Computed values

## C12H12Br12 (space group #2)
rVV10 results
remark: doubtful
m_h* (harmonic average over directions): 4.030 m_e

## Cd6S5Te (space group #146), -0.5% uniaxial strain along [1-100]
DFT-PBEsol results
m_h* (harmonic average over directions): 0.305 m_e
energy difference ΔE with respect to the unstrained lattice: 0.131 meV per atom
uniaxial tensile stress (negative in compression): -0.234 GPa